DFT results

We ran r²SCAN with HSE06 band edges on Gd_Hg in ordered Mg0.5Hg0.5O (R-3m) (remark: further charges may be stable) and found that its number of unpaired spins in the +1 charge state (4f electrons not counted) is 0.00 and its number of unpaired spins in the 0 charge state (4f electrons not counted) is 1.